- Ca2MgAg3 (space group P-3m1, trigonal): GGA-PBEsol (remark: without LO-TO splitting) highest Γ-point phonon frequency 216 cm^-1
- La3PtCu (space group C2/m), (010) surface, 8.1 Å film: HSE06 hybrid DFT vacuum work function 2.85 eV
- CaZn2Al2 (space group Cmme, orthorhombic), Si_{Al} center (5-fold site), sublattice concentration 1/12: r2SCAN meta-GGA electronic density of states near the Fermi level (within about 0.4 eV) 0.300 states/eV per atom
- Y4PtSe2S (space group P2/m), La substituting for Y (next to 2 Pt, 1 S and 3 Se), 1 in 16: r²SCAN+SOC (remark: doubtful: it includes the strain energy of another functional's geometry) energy of substitution -0.07 eV
- Ca5ZnIn4, (110) film, ~8 Å thick, outermost In replaced by Tl: HSE06 hybrid DFT computed band gap E_g 0.00 eV
- YbBi2O4I (space group P4/mmm, tetragonal), I_{Yb}^× center, 32-atom supercell: HSE06 hybrid DFT electronic density of states near the Fermi level (within about 0.4 eV) 0.257 states/eV per atom
- MgTiZn6 (space group P4/mmm, tetragonal), V_{Mg}^× center, 32-atom supercell: r2SCAN meta-GGA mean radial shift ⟨Δr⟩ of the defect's first neighbours (negative if inward) -0.092 Å, maximum host-atom displacement 0.097 Å
- Hf2ZrSnS8 (space group Pm): vdW-DF-C09 harmonic mean of the directional hole effective masses 0.819 m_0
- BiSbS2I2 (space group Pmn21, orthorhombic), sheet, 2 ML: r²SCAN+D3(BJ) cleavage energy 0.39 J m⁻²
- hexagonal Ga2S3: HSE06 hybrid DFT computed maximum gap around the Fermi energy 2.904 eV, computed E_LUMO − E_HOMO 2.904 eV [measured: Ga2S3 (α): optical gap = 3.42 eV (77 K)]
- AgFe2GaTe4 (space group I-42m, tetragonal), Cu_{Fe} center, sublattice concentration 1/8: HSE06 hybrid DFT (remark: doubtful: the k-mesh, or the interpolation on it, may be too coarse) total spin moment per cell 3.002 μ_B
- La2Ir3CoSi4 (space group P-4m2, tetragonal), Si_{Ir}^× center (site 1 of 3), 30-atom supercell: HISS electronic density of states near the Fermi level (within about 0.4 eV) 0.262 states/eV per atom